reaction MoCl5(g) + SiH4(g) → Mo(SiH3)Cl4(g) + HCl(g) | transition-state theory with Eckart tunneling on r²SCAN-D4//ωB97X-D3(BJ) (ωB97X-V for some structures) (remark: not checked against measurements) | log10 rate constant (cm3 molecule-1 s-1, 100 °C, high-P limit) -24.5 | log10 rate constant (cm3 molecule-1 s-1, 200 °C, high-P limit) -22.1 | log10 rate constant (cm3 molecule-1 s-1, 300 °C, high-P limit) -20.5 | log10 rate constant (cm3 molecule-1 s-1, 400 °C, high-P limit) -19.3
gas-phase conversion of SiH3N(CH3)2 to SiH3I via protonolysis by HI with release of HN(CH3)2 | transition-state theory with Eckart tunneling on PBE0-D3(BJ)//ωB97X-D3(BJ) (remark: the same calculation in ωB97M-V missed its lab check on rates; overstated, as the saddle lies below the reactants) | log10 rate constant (cm3 molecule-1 s-1, 100 °C, high-P limit) -10.2 | log10 rate constant (cm3 molecule-1 s-1, 200 °C, high-P limit) -10.9 | log10 rate constant (cm3 molecule-1 s-1, 300 °C, high-P limit) -11.4 | log10 rate constant (cm3 molecule-1 s-1, 400 °C, high-P limit) -11.8
metathesis reaction TiCl4 + Al(CH3)3 → Ti(CH3)Cl3 + Al(CH3)2Cl in the gas phase | transition-state theory with Eckart tunneling on PW6B95-D3(BJ)//ωB97X-D3(BJ) (remark: not checked against measurements; overstated, as the saddle lies below the reactants) | log10 rate constant (cm3 molecule-1 s-1, 100 °C, high-P limit) -12.2 | log10 rate constant (cm3 molecule-1 s-1, 200 °C, high-P limit) -12.6 | log10 rate constant (cm3 molecule-1 s-1, 300 °C, high-P limit) -12.9 | log10 rate constant (cm3 molecule-1 s-1, 400 °C, high-P limit) -13.0
the gas-phase insertion SiH3CH3 + SiH2 → CH3SiH2SiH3 | transition-state theory with Eckart tunneling on PBE0-D3(BJ)//ωB97X-D3(BJ) (remark: the same calculation in ωB97M-V missed its lab check on rates; in ωB97M-V at 300 °C it's limited by collisions, so only an upper bound; overstated, as the saddle lies below the reactants; may be far slower at low pressure) | log10 rate constant (cm3 molecule-1 s-1, 100 °C, high-P limit) -9.3 | log10 rate constant (cm3 molecule-1 s-1, 200 °C, high-P limit) -9.2 | log10 rate constant (cm3 molecule-1 s-1, 300 °C, high-P limit) -9.2 | log10 rate constant (cm3 molecule-1 s-1, 400 °C, high-P limit) -9.2